Calculated properties

At the r2SCAN+rVV10//rev-vdW-DF2 level, the reaction NO* → N* + O* on Al/Ru-terminated RuAl(110) (remark: not checked against measurements; the slab's lower magnetic state isn't used) shows an energy change of the surface reaction, each species adsorbed on its own of -2.52 eV.